At the r2SCAN on HSE06 geometries level, substitutional technetium on the gallium site in wurtzite GaN (P6_3mc) (charge +1, spin 1/2, about Cs symmetry, nucleus: Tc with 4 N at 1.92 to 2.01 Å, part of the defect and with the most spin) (remark: not checked against measurements) shows a quadrupole coupling constant CQ of ⁹⁹Tc of -42.6 MHz.